Computed values

With ωB97X-D3(BJ), we obtain for gaseous CoCl(CO)3 an electric dipole magnitude of 4.51 D. With PBE0-D3(BJ), we obtain for gaseous Sb(iPr)Cl2 a dipole moment of the molecule, μ of 3.25 D, an E(HOMO) of -7.28 eV, a theoretical HOMO–LUMO gap of 5.74 eV, a zero point energy of 251.2 kJ/mol, a S° at T = 298 K of 408 J/(mol K) and a harmonic wavenumber of the most intense infrared absorption of 350 cm⁻¹. With PBE0-D3(BJ), we obtain for gaseous SnMe3F a dipole moment of the molecule, μ of 3.24 D, an E(HOMO) of -8.10 eV, a theoretical HOMO–LUMO gap of 7.56 eV, a zero point energy of 287.9 kJ/mol, a S° at T = 298 K of 397 J/(mol K) and a harmonic wavenumber of the most intense infrared absorption of 787 cm⁻¹. Calculations on an isolated system of one neutral argon atom and one neutral thallium atom (lowest electronic state found, positive if the Tl end is positive) with scalar-relativistic r2SCAN yield a dipole moment at a separation of 1.3 Å of -3.82 D, a dipole moment at a separation of 1.4 Å of -4.24 D, a dipole moment at a separation of 1.5 Å of -4.45 D, a dipole moment at a separation of 1.6 Å of -4.47 D, a dipole moment at a separation of 1.8 Å of -4.10 D and a dipole moment at a separation of 2 Å of -3.45 D. With PBE0-D3(BJ), we obtain for gaseous LaCp2(CF3) a dipole moment of the molecule, μ of 3.99 D, an E(HOMO) of -6.76 eV, a theoretical HOMO–LUMO gap of 5.28 eV, a zero point energy of 469.3 kJ/mol, a S° at T = 298 K of 527 J/(mol K) and a harmonic wavenumber of the most intense infrared absorption of 793 cm⁻¹. Calculations on gaseous VPhCl3 with PBE0-D3(BJ) yield a dipole moment of the molecule, μ of 3.31 D, an E(HOMO) of -7.56 eV, a theoretical HOMO–LUMO gap of 3.49 eV, a zero point energy of 248.0 kJ/mol, a S° at T = 298 K of 461 J/(mol K) and a harmonic wavenumber of the most intense infrared absorption of 512 cm⁻¹. Calculations on gaseous GeH3(tBu) (name: (tert-butyl)germane) with ωB97M-V without VV10//ωB97X-D3(BJ) yield a permanent dipole moment (PDM) of 0.81 D. Calculations on an isolated system of one neutral bromine atom and one neutral strontium atom (lowest electronic state found, positive if the Sr end is positive) with scalar-relativistic r2SCAN yield a dipole moment at a separation of 1.3 Å of -1.75 D, a dipole moment at a separation of 1.4 Å of -0.64 D, a dipole moment at a separation of 1.5 Å of 0.31 D, a dipole moment at a separation of 1.6 Å of 1.18 D, a dipole moment at a separation of 1.8 Å of 2.09 D and a dipole moment at a separation of 2 Å of 2.39 D. With ωB97X-D3(BJ), we obtain for gaseous CoH(NH2)Cp(CO) an electric dipole magnitude of 2.17 D. Calculations on an isolated system of one neutral aluminum atom and one neutral cesium atom (lowest electronic state found, positive if the Cs end is positive) with scalar-relativistic r2SCAN yield a dipole moment at a separation of 1.2 Å of 4.96 D, a dipole moment at a separation of 1.3 Å of 4.98 D, a dipole moment at a separation of 1.4 Å of 5.19 D, a dipole moment at a separation of 1.5 Å of 5.50 D, a dipole moment at a separation of 1.6 Å of 5.83 D and a dipole moment at a separation of 1.8 Å of 6.34 D. With ωB97X-D3(BJ), we obtain for gaseous Mo(HCOO)F5 an electric dipole magnitude of 1.16 D. With scalar-relativistic r2SCAN, we obtain for an isolated pair of neutral Mo and Ag atoms (lowest electronic state found, positive if the Ag end is positive) a dipole moment at a separation of 0.7 Å of -3.89 D, a dipole moment at a separation of 0.8 Å of -1.20 D, a dipole moment at a separation of 0.9 Å of -3.92 D, a dipole moment at a separation of 1 Å of -4.32 D, a dipole moment at a separation of 1.1 Å of -4.60 D and a dipole moment at a separation of 1.2 Å of -4.69 D. Calculations on gaseous CoCp(CO)(CNMe) (CNMe: methyl isocyanide) with PBE0-D3(BJ) yield a dipole moment of the molecule, μ of 3.94 D, an E(HOMO) of -5.22 eV, a theoretical HOMO–LUMO gap of 4.86 eV, a zero point energy of 370.8 kJ/mol, a S° at T = 298 K of 460 J/(mol K) and a harmonic wavenumber of the most intense infrared absorption of 2263 cm⁻¹. Calculations on an isolated pair of neutral P and Sc atoms (lowest electronic state found, positive if the Sc end is positive) with scalar-relativistic r2SCAN yield a dipole moment at a separation of 0.15 Å of -1.76 D, a dipole moment at a separation of 0.2 Å of -1.75 D, a dipole moment at a separation of 0.25 Å of 1.77 D, a dipole moment at a separation of 0.3 Å of 3.32 D, a dipole moment at a separation of 0.35 Å of 5.39 D and a dipole moment at a separation of 0.4 Å of 5.32 D. Calculations on an isolated system of one neutral copper atom and one neutral cadmium atom (lowest electronic state found, positive if the Cd end is positive) with scalar-relativistic r2SCAN yield a dipole moment at a separation of 0.7 Å of -0.49 D, a dipole moment at a separation of 0.8 Å of -0.51 D, a dipole moment at a separation of 0.9 Å of -0.03 D, a dipole moment at a separation of 1 Å of -0.04 D, a dipole moment at a separation of 1.1 Å of -0.47 D and a dipole moment at a separation of 1.2 Å of -0.67 D. Calculations on gaseous Sn(iPr-amd)2 (iPr-amd: N,N'-diisopropylacetamidinato) with PBE0-D3(BJ) yield a dipole moment of the molecule, μ of 1.83 D, an E(HOMO) of -5.48 eV, a theoretical HOMO–LUMO gap of 5.20 eV, a zero point energy of 1283.8 kJ/mol, a S° at T = 298 K of 734 J/(mol K) and a harmonic wavenumber of the most intense infrared absorption of 1596 cm⁻¹.